Computed values

| compound | symmetry | case | method | mean distance to the nearest neighbour [Å] | mean distance from the Ti site to its 4 nearest neighbours [Å] |
|---|---|---|---|---|---|
| magnesium titanium trioxide | C2/c, monoclinic | lattice fixed to that of MgGeO3 | PBEsol | 1.838 | 1.814 |